Q: What does r2SCAN+rVV10 give for La3Bi7 (Cmmm)?
A: The interband imaginary permittivity ε″ at 0.5 eV is 92, the interband imaginary permittivity ε″ at 0.75 eV is 58, the interband imaginary permittivity ε″ at 1 eV is 42, the interband imaginary permittivity ε″ at 1.25 eV is 34, the interband imaginary permittivity ε″ at 1.5 eV is 27 and the interband imaginary permittivity ε″ at 2 eV is 22.

Task: estimate the r2SCAN+rVV10 result for Sr₂SbAs₂ (P4/mbm).
Answer: nearest-neighbour bond length d(Sb–As) 3.01 angstrom and nearest-neighbour bond length d(Sr–As) 3.05 angstrom

Q: What does r2SCAN+rVV10 give for C₆H₂₀BGaO (P-1)?
A: The average Bader charge of Ga is 1.43 e, the average Bader charge of H is -0.10 e, the average Bader charge of B is 1.80 e, the average Bader charge of C is -0.01 e and the average Bader charge of O is -1.15 e.

Task: estimate the r2SCAN meta-GGA result for Sc4CoPt2 (R-3m).
Answer: V/N 19 Å^3/atom

Task: estimate the r2SCAN meta-GGA result for BiCuSCl2 (Cmcm).
Answer: average Bader charge of Bi 1.52 e, average Bader charge of Cu 0.62 e, average Bader charge of S -0.82 e and average Bader charge of Cl -0.66 e

Task: estimate the r2SCAN meta-GGA result for Ti₃Ga₄ (I4/mmm).
Answer: average Bader charge of Ti 1.13 e and average Bader charge of Ga -0.85 e

Task: estimate the HSE06 hybrid DFT result for AgGaSnSe4 (I-4).
Answer: calculated lowest direct bandgap 1.75 eV, calculated band gap including spin-orbit coupling 1.63 eV and calculated Eg^dir (with SOC) 1.63 eV
As measured, AgGaSnSe4 (tetragonal) has a band gap of 1.7 eV.

Task: estimate the r2SCAN meta-GGA result for Sc₃CoGa₃Si₂ (P-62m).
Answer: Sc 3d partial density of states at the Fermi level per eV per Sc atom 0.43, Co 3d partial density of states at the Fermi level per eV per Co atom 0.39, Ga 4s partial density of states at the Fermi level per eV per Ga atom 0.011, Ga 4p partial density of states at the Fermi level per eV per Ga atom 0.11 and Si 3p partial density of states at the Fermi level per eV per Si atom 0.069

Task: estimate the r2SCAN meta-GGA result for Mg₄Pd₅Sn₄ (R3m).
Answer: K0 95 GPa

Task: estimate the r2SCAN+rVV10 result for UO₂(H₂PO₂)₂·H₂O (P2₁/c).
Answer: average Bader charge of U 3.14 e, average Bader charge of H -0.15 e, average Bader charge of P 3.42 e and average Bader charge of O -1.30 e

Q: What does r2SCAN meta-GGA give for Ba₅MgGa₂ (I4/mcm)?
A: The V/N is 44 Å^3/atom.

Q: What does r2SCAN meta-GGA give for Ir₂AuZn₃ (Cmmm)?
A: The C44 is 104 GPa, the C55 is 109 GPa and the C66 is 60.6 GPa.

Task: estimate the r2SCAN + SOC result for Rb₃ZnB₅O₁₀ (P2₁/c).
Answer: energy separation of the spin-split valence bands 0.00 meV, valence-band spin-splitting strength αv 0.00 eV Å, conduction-band spin splitting 0.00 meV and k-linear conduction-band spin-splitting coefficient 0.00 eV Å

Task: estimate the r2SCAN+rVV10 result for KYGeCl₆ (P-31c).
Answer: number of electrons in occupied 3p states per Cl atom 5.5 and centre of gravity of the occupied Cl 3p states with respect to the top of the valence band -2.22 eV

Task: estimate the r2SCAN shifted to the HSE06 gap result for Na4CmO4 (C2/m).
Answer: calculated energy difference ΔE (absorption onset minus band gap) 0.08 eV, direct optical absorption onset E_onset at 10 μm⁻¹ 3.24 eV, direct optical absorption coefficient α at λ = 589 nm 5.8 per μm and photovoltaic efficiency limit of a 0.5 μm film from direct optical transitions 20.7 %

Q: What does r2SCAN+rVV10 shifted to the HSE06 gap give for Na₃GaAs₂ (Ibam)?
A: The na(589 nm) is 3.46, the refractive index nb at 589 nm is 3.47 and the real part of the refractive index for E ∥ c at 589 nm is 3.59.